Calculated properties

amorphous SiO2 with 4.1×10¹⁴ OH/cm², reaction O-[C8H11O2Si]* + HfCl4 → O-HfCl3* + [C8H11O2Si]Cl at a full inhibitor layer of trimethoxy(phenyl)silane (bound by SiPh(OMe)3 + H* → SiC8H11O2* + CH4O; 2.1 per nm²), less one molecule per cell,, 1.45 nm² cell / r2SCAN+rVV10 (remark: one patch of a glass that a learned potential made; the reference layer relaxed to a lower form; the slab has a lower form) / Bader charge of the reacting O atom at the transition state -1.55 e / Bader charge of the reacting Si atom at the transition state 3.10 e / Bader charge of the reacting Hf atom at the transition state 2.51 e / Bader charge of the reacting Cl atom at the transition state -0.72 e